Calculated properties

We ran r2SCAN with HSE06 band edges on ZrGe$_{2}$ deposited on 3C-SiC(110) (remark: this method failed its lab check) and found that its electron barrier height is 0.69 eV and its hole barrier height is 1.53 eV.
When LaTe deposited on AlN(000$\bar{1}$) is calculated with r2SCAN with HSE06 band edges (remark: this method failed its lab check), the electron barrier height is 2.80 eV and the hole barrier height is 2.81 eV.
When Fm$\bar{3}$m CeO$_{2}$(111) covered by Pm$\bar{3}$m LiTl(110) is calculated with r2SCAN+rVV10 with HSE06 band edges (remark: this method failed a lab check: a barrier's change between two metals on one substrate), the electron barrier height is 0.76 eV and the hole barrier height is 2.72 eV.
When C substituting for Si at the NiSi$_{2}$(001)/Si(001) interface (areal density 1.69 × 10¹⁴ cm⁻²) is calculated with hybrid DFT (HSE06) (remark: another sort of site lies lower; an idealized interface; the same calculation in r2SCAN failed its lab check), the Φ$_{Bn}$ is 0.48 eV and the valence-band Schottky barrier is 0.67 eV.
We ran r2SCAN+rVV10 with HSE06 band edges on P63/mmc ZrNi3(10-11) on F-43m BAs(110) (remark: this method failed a lab check: a barrier's change between two metals on one substrate) and found that its electron barrier height is 1.28 eV and its hole barrier height is 0.47 eV.
When P6$_{3}$/mmc WS$_{2}$(0001) covered by Pm$\bar{3}$m HoRh(111) is calculated with r2SCAN+rVV10 with HSE06 band edges (remark: this method failed a lab check: a barrier's change between two metals on one substrate; 4f levels left out), the electron barrier height is 0.49 eV and the hole barrier height is 1.02 eV.
When PdBi2 on GaN(000-1) is calculated with r2SCAN with HSE06 band edges (remark: this method failed its lab check), the electron barrier height is 1.88 eV and the hole barrier height is 1.28 eV.
We ran r2SCAN+rVV10 with HSE06 band edges on Pn$\bar{3}$m SiC$_{2}$N$_{4}$(110) covered by Pm$\bar{3}$m FeCo(110) (remark: this method failed a lab check: a barrier's change between two metals on one substrate) and found that its electron barrier height is 3.08 eV and its hole barrier height is 2.48 eV.
When monolayer h-BN on Tl(0001) is calculated with r2SCAN+rVV10 with HSE06 band edges, the electron barrier height is 2.138 eV and the hole barrier height is 3.483 eV.
We ran r2SCAN with HSE06 band edges on MoRh3 on GaAs(001) (remark: this method failed its lab check) and found that its electron barrier height is 0.64 eV and its hole barrier height is 0.58 eV.
When amorphous B0.6Al0.4O1.5 on GaN is calculated with r2SCAN with hybrid band edges (remark: a learned potential made the glass; this method failed a lab check: barrier for electrons), the electron injection barrier is 4.18 eV.
We ran r2SCAN with HSE06 band edges on V$_{2}$Ga$_{5}$ deposited on 6H-SiC(000$\bar{1}$) (remark: this method failed its lab check) and found that its electron barrier height is 1.66 eV and its hole barrier height is 1.25 eV.